1. monoclinic indium gallium aluminum phosphide In2GaAl2P5 (Cm), neutral vacancy on the In sublattice (site 2 of 2), 30-atom cell, from the pure elements: MACE-MPA-0 (machine-learned potential) defect formation enthalpy ΔH_f 2.70 eV
2. intermetallic AuCu, (110)-oriented film, about 10 Å thick, with Ti for the outermost Au: GGA-PBE calculated energy gap 0.00 eV
3. Hf2InC MAX phase(10-10) (P63/mmc), 14.4 Å film: MACE-MPA-0 (machine-learned potential) surface energy σ 2.10 J/m²
4. nickeline (NiAs), (11-20) facet, 7.2 Å film: PET-OMat-S (machine-learned potential) surface energy σ 0.97 J/m²
5. Ta2AsP (P-6m2): GGA-PBE (remark: doubtful: it includes the strain energy of another functional's geometry) formation energy from the elements -0.73 eV per atom
6. tetragonal ordered Si0.5Sn0.25Ge0.25(110) (P4/mmm), 8.2 Å film: PET-OMAD-S (machine-learned potential) surface energy σ 0.51 J/m²
7. hexagonal Al4P2S3(11-20) (P-6m2), 11.3 Å film: GGA-PBE surface energy σ 0.55 J/m²
8. AsPTe3 (C2/m), sheet, 1 layer: HSE06@PBE calculated direct band gap 1.073 eV